Q: What does PBE0-D3(BJ) give for the gas-phase reaction NH2I → NH2 + I?
A: The N-I distance to the leaving ligand in the reactant is 2.058 Å, the total Wiberg-Mayer bond order to the leaving ligand is 0.98, the relaxed force constant of the bond that breaks is 242 N/m, the Bader charge on the leaving ligand in the reactant is 0.24 e and the electronic dissociation energy to unrelaxed fragments is 219 kJ/mol.

Q: What does PBE0-D3(BJ) give for the gas-phase reaction NI → N + I?
A: The N-I distance to the leaving ligand in the reactant is 1.953 Å, the total Wiberg-Mayer bond order to the leaving ligand is 1.49, the relaxed force constant of the bond that breaks is 305 N/m, the Bader charge on the leaving ligand in the reactant is 0.42 e and the electronic dissociation energy to unrelaxed fragments is 210 kJ/mol.